Simulation summary

HgAs2O6 (P-31m), (11-20) surface
functional: r²SCAN+rVV10
surface energy: 0.94 J/m2

Sc2CoAl3 (P63/mmc), (11-20) surface
functional: r2SCAN meta-GGA
work function Φ: 3.87 eV